{"compound": "Ca3MgF8", "space_group": "Pm-3m", "method": "vdW-DF-cx", "remark": "doubtful: the cell and its end members may not have kept one structure", "enthalpy of mixing ΔH_mix from the Fm-3m end members CaF2 and MgF2 [meV/atom]": 24.70}